At the GGA-PBEsol level, Ga6NP3As2 (space group Pm) shows an E_form of -0.29 eV atom⁻¹.
According to HSE, a neutral Ti vacancy (8-fold site) in Ti2Pd2Ni2InAl (space group P-4m2) (32-atom cell, from the pure elements) (remark: doubtful: it includes the strain energy of another functional's geometry) has a ΔEf of 2.47 eV.
At the HSE level, a V_Sr^{0} center (12-fold site) in strontium yttrium oxide SrYO (space group P-1) (periodic cell with 36 atoms) shows a DOS near EF (about ±0.4 eV) of 0.584 states/eV per atom.
At the HSE12s level, a (100)-oriented intermetallic TiFe2Al5 surface (space group I4/mmm) (film 7.8 angstroms in thickness) shows a magnetization M of 0.74 μB/atom.
According to MACE-MPA-0 (machine-learned potential), the (0001) surface of Lu2O3 (space group R-3c) (9.8 Å film) has a surface energy of 1.50 J m-2.
At the DFT-LDA level, a Sb_Se center in silver selenite (space group P2_1/c) (1 of 8 replaced) (remark: doubtful: it includes the strain energy of another functional's geometry) shows a ΔE_sub of -1.13 eV.
At the GGA-PBEsol level, LuHOS (space group P2_1/m) shows a cell volume per atom of 14.2 Å³/atom.
At the r²SCAN level, the (100) surface of AmOCl (space group P4/nmm) (3.9 Å film) shows an ionization potential (IP) of 4.74 eV.
At the r²SCAN+rVV10 level, a Ge_As center in Cd3AsI3 (space group Pm) (1 of 4 replaced) shows a net spin magnetisation per cell of 1 Bohr magnetons and a largest local spin magnetic moment μ_spin of 0.220 Bohr magnetons.
At the r²SCAN+SOC level, intermetallic Ca2LaRh (space group Cmcm) shows a calculated energy gap of 0.00 eV.
At the PET-OMat-S (machine-learned potential) level, a V_B^{0} center (site 1 of 2) in ordered In0.5Al0.5BN2 (space group Pm) (32-atom supercell, elemental reference states) shows a ΔEf of 6.38 eV.
At the DFT-LDA level, the (100) facet of copper selenide Cu8Se (space group I4/mmm) (film 11.7 angstroms in thickness) (remark: doubtful: the cells may differ in a second way, such as a distortion that only some of them made, so their differences needn't come from the stated change) shows an E_vac − EF of 5.03 eV.
At the HSE level, RbLiZnSe2 (space group I-4m2) shows a calculated energy gap of 2.88 eV.
According to Stillinger-Weber (force field), a (010)-oriented Zn3Se2Te surface (space group Cc) (film 18.4 angstroms in thickness) has a surface energy of 0.83 J m-2.
At the r²SCAN level, a neutral Hf vacancy (8-fold site) in a sheet of Hf3Se2 (20-atom cell) shows a thickness d from the bottommost to the topmost atom of 5.584 Å, an average outward displacement of the defect's nearest neighbors of -0.102 Å and a largest atomic shift in the host crystal of 0.186 Å.
At the r²SCAN level, Ag substituting for Pd (site 2 of 2) in Co3Pd4Ni (space group P-6m2) (6.25% Ag) shows a DOS near EF (about ±0.4 eV) of 0.967 states/eV per atom, a spin polarisation of the electronic states near the Fermi level of -67.73 %, a net spin magnetisation per cell of 31.22 Bohr magnetons and a largest local spin magnetic moment μ_spin of 2.196 Bohr magnetons.
At the GGA-PBEsol level, the gallium aluminum selenide GaAlSe3 (space group R3c) (remark: doubtful: the gap is so narrow that the bands may be inverted) shows a CBM effective mass of 0.05 m_e.
According to MACE-MPA-0 (machine-learned potential), Al5Ga3As6Sb2 (space group Cm) has a frequency of the highest optical mode at Γ in the computed cell of 330.4 cm-1 and an E_mix (ref. Ga4As3Sb and Al4As3Sb, both Pm) of 1.848 meV/atom.
At the r²SCAN level, intermetallic MgRuNiGa (space group F-43m) shows a cell length a of 5.959 Å, a ρ of 7.965 g/cm^3, a mean nearest-neighbor separation of 2.581 Å and a minimum atomic pair distance r_min of 2.581 Å.
According to HSE, the (11-20) surface of Ti2GaC MAX phase (space group P63/mmc) (4.6 Å film) (remark: doubtful: it includes the strain energy of another functional's geometry) has a surface energy of 2.61 J m-2.
At the HISS level, a neutral Ge vacancy (8-fold site) in Y2Sc4Ge3O2 (space group I4/mmm) (33-atom cell) shows a DOS near EF (about ±0.4 eV) of 0.490 states/eV per atom.
At the rVV10 level, a Ge_Ti center in CdI2-type titanium ditelluride (Ge doping level: 25%) shows a DOS near EF (about ±0.4 eV) of 0.574 states/eV per atom.
According to r²SCAN, a V_P^{0} center in lithium nickel phosphide LiNi2P2 (space group I4/mmm) (periodic cell with 25 atoms) has a DOS near EF (about ±0.4 eV) of 0.518 states/eV per atom.
According to HSE, LaMnSbO6 (space group P312) has a calculated width of the largest electronic gap close to EF of 4.095 eV, a calculated HOMO-LUMO gap of 4.095 eV and a largest local spin magnetic moment μ_spin of 2.761 Bohr magnetons.